Calculated properties

Formula  Symmetry  Theory  Remark  net spin moment [μB/atom]
Cd<sub>9</sub>La<sub>11</sub>Ru<sub>4</sub>  Cmmm  r2SCAN meta-GGA  the magnetic order is undecided  0.05
eulytine-type bismuth germanate  -  r2SCANh  -  0.00
CrSe<sub>3</sub>Si  R-3  r2SCAN+rVV10  -  0.00
Ti4V3Mn5  Amm2  r2SCAN meta-GGA  -  0.34
paraelectric strontium bismuth tantalate  I4/mmm  r2SCANh  -  0.00
GeVZr  I4/mmm  r2SCAN meta-GGA  -  0.00
NaBi3O4Cl2  Amm2  rev-vdW-DF2  -  0.00
Ba2WO5  Pnma  r2SCANh  -  0.00
TmCoO3  Pnma  r2SCAN+rVV10  4f moments left out  0.00
CuInMg<sub>2</sub>Se<sub>4</sub>  Pmn2<sub>1</sub>  r2SCAN meta-GGA  -  0.00
BeCu<sub>2</sub>GeS<sub>4</sub>  I-4  r2SCANh  -  0.00
strontium gallate  P6<sub>3</sub>  r2SCAN meta-GGA  -  0.00
SbSc<sub>6</sub>Se<sub>4</sub>  Cmcm  DFT (PBEsol)  -  0.00
BiS<sub>6</sub>Sc<sub>3</sub>  P2<sub>1</sub>/m  r2SCAN+rVV10  -  0.00
CoOs<sub>3</sub>  Pmmm  r2SCAN meta-GGA  -  0.07
As<sub>2</sub>O<sub>7</sub>Tl<sub>4</sub>  C2/c  r2SCAN+rVV10  -  0.00
Bi<sub>2</sub>Sn<sub>3</sub>Te<sub>6</sub>  R-3m  r2SCAN+U  -  0.00
FeHoRu  Imma  r2SCAN meta-GGA  4f moments left out  0.91
Co<sub>4</sub>Fe<sub>3</sub>Ge  P4/mmm  r2SCAN meta-GGA  -  1.97
PdTc<sub>2</sub>Zr<sub>3</sub>  P4/mmm  r2SCAN meta-GGA  -  0.00
spinel CuInS<sub>4</sub>Sn  Imma  r2SCAN meta-GGA  -  0.00
Ca<sub>2</sub>InN  Cmcm  r2SCAN meta-GGA  -  0.00
Ag<sub>2</sub>GeHgS<sub>3</sub>Se  Cm  r2SCAN meta-GGA  -  0.00
Nb<sub>3</sub>Se<sub>4</sub>  P6<sub>3</sub>/m  r2SCAN+D4  -  0.00
La<sub>2</sub>Ni<sub>4</sub>Si<sub>3</sub>Zn  P4mm  r2SCAN meta-GGA  the magnetic order is undecided  0.09
HfO<sub>4</sub>Zn<sub>2</sub>  C2/m  r2SCAN meta-GGA  -  0.00
Ag<sub>2</sub>CdS<sub>4</sub>Si  Pc  r2SCAN meta-GGA  -  0.00
C<sub>4</sub>Ta<sub>3</sub>Ti  I4/mmm  r2SCAN meta-GGA  -  0.00
CdSrTl  C2/m  r2SCAN meta-GGA  -  0.00
sodium antimony disulfide  C2/m  r2SCAN+rVV10  -  0.00
O<sub>4</sub>Rb<sub>3</sub>Ta  Pnma  HSE06 hybrid DFT  -  0.00
Cd<sub>6</sub>FeO<sub>8</sub>  I4/mmm  r2SCAN meta-GGA  the magnetic order is undecided  0.00